Computed values

Calculations on a-Al2O3-P2O5-B2O3 (25 mol% P2O5 and 11 mol% B2O3, balance Al2O3) with r2SCAN+rVV10 (remark: a learned potential made the glass; this method failed its lab check; its conductivities tend to be low) yield a κAF at 600 K of 1.22 W/m-K.
Calculations on amorphous Lu2O3-doped HfO2 (9.3 mol% Lu2O3) with r2SCAN+rVV10 (remark: a learned potential made the glass; this method failed its lab check; its conductivities tend to be low) yield a κAF at 100 K of 0.401 W/m-K, a κAF at 150 K of 0.549 W/m-K, a κAF at 200 K of 0.663 W/m-K, a κAF at 250 K of 0.747 W/m-K, a κAF at 400 K of 0.882 W/m-K and a κAF at 500 K of 0.924 W/m-K.
Calculations on a-Ga2O3-GeO2-WO3-ZnO (23.5 mol% WO3, 23.5 mol% ZnO and 17.6 mol% Ga2O3, balance GeO2) with r2SCAN+rVV10 (remark: a learned potential made the glass; this method failed its lab check; its conductivities tend to be low) yield a κAF at 600 K of 0.651 W/m-K.
Calculations on a-Ta2O5-TiO2-GeO2-Nb2O5 (29.8 mol% TiO2, 28.4 mol% GeO2 and 5 mol% Nb2O5, balance Ta2O5) with r2SCAN+rVV10 (remark: a learned potential made the glass; this method failed its lab check; its conductivities tend to be low) yield a κAF at 600 K of 0.801 W/m-K.